V$_{3}$Mo intermetallic in Cmcm, (001) slab, 4.3 Å film by vdW-DF3-opt2 (remark: doubtful: it includes the strain energy of another functional's geometry) -> surface energy 2.87 J/m2
Ta$_{3}$W$_{3}$Mo intermetallic in R3m, (11$\bar{2}$0) slab, 11.3 Å film by HSEsol -> work function 4.96 eV